DFT results

monoclinic HfO2(010) between TiN(001) electrodes, interstitial H (1.7 Å into the monoclinic HfO2(010) from the electrode's outer plane; nearest its centre are H at 0.0 Å, Ti at 1.8 Å and Hf at 2.1 Å) in a stack by PBEsol on r2SCAN geometries (remark: atoms' shifts narrowly missed their lab check; one small model of the interface; the stack has a lower, rebuilt form; includes a wider rearrangement of the stack; atoms move off their sites) => defect-induced Ti 2p BE shift in the initial-state approximation (one atom, 3.3 Å from the defect center) 0.07 eV, defect-induced O 1s BE shift in the initial-state approximation (one atom, 3.4 Å from the defect center) -0.16 eV, defect-induced Ti 2p BE shift in the initial-state approximation (one atom, 3.4 Å from the defect center) 0.04 eV, defect-induced O 1s BE shift in the initial-state approximation (one atom, 3.5 Å from the defect center) -0.55 eV